## Y4Cd4AlGa3 (Imm2)
DFT-PBEsol results
remark: doubtful: the cell and its end members may not have kept one structure
YCdAl–YCdGa mixing energy (P63/mmc endmembers as reference): 0.400 meV atom⁻¹